First-principles data

Formula  Case  Method  Mean bond length ⟨d(Mn–C)⟩ [Å]  Shortest intermolecular d(H···H) [Å]  Closest approach of carbon and hydrogen atoms in different molecules [Å]  Shortest intermolecular d(C···C) [Å]
solid Mn(C14H23)2 (C14H23 has SMILES CC(C)c1cc(C(C)C)c(C(C)C)[cH-]1)  molecular solid crystallizing in P$\bar{1}$, primitive cell containing 1 formula unit  rev-vdW-DF2  2.121  2.28  2.90  3.71